Calculations on substitutional F at the O site in amorphous InGaZnO<sub>4</sub> quenched at 270 K/ps (oxygen site, nearest neighbors in the defect-free cell: Ga 1.84 Å, Zn 2.05 Å, In 2.14 Å, Zn 2.18 Å) with HISS (remark: a learned potential made the glass; not checked against measurements; one site in one model) yield a transition level below conduction band (+1/-1) of -0.55 eV.